Calculated properties

We ran revTPSS on rhombohedral PbFe2HfO6 (R32, #155) (using the BaFe2HfO6 cell parameters) and found that its magnetic moment is 0.68 μB per atom. When orthorhombic CoCu3 (Cmmm, #65) (+1.5% (001) biaxial strain) is calculated with DFT (PBE), the magnetic moment is 0.34 μB per atom.